Computed values

Compound & Symmetry & System & expt. & Functional & Result \\
\hline
CdZnS2 & P-4m2, tetragonal & biaxially strained by +0.5% in the (110) plane & - & PBE & lattice parameter along the a axis 3.997 Å; cell parameter along the c axis 5.775 Å; ρ 4.355 g cm⁻³; mean nearest-neighbour (NN) spacing 2.425 Å; minimum distance from Zn to its nearest neighbors 2.382 Å; maximum first-shell bond length around zinc 2.382 Å \\
β-Si3N4 & P63/m, hexagonal & uniaxially strained by +1% along [0001], zero transverse strain & unstrained Si3N4 (c (cubic), Fd-3m): band gap 4.8 eV & PBE0@PBE & calculated lowest direct band-gap energy E_dir 6.534 eV \\
Mg2GeSnO6 & Cc, monoclinic & - & - & r²SCAN & ρ 4.392 g cm⁻³; mean nearest-neighbour (NN) spacing 1.868 Å; lattice parameter along the a axis 10.94 Å; b 9.106 Å; cell parameter along the c axis 5.550 Å; lattice angle β of the conventional cell 113.2 ° \\
In6PAs3Sb2 & Pmm2, orthorhombic & - & - & HSE06 & calculated energy gap 0.5 eV \\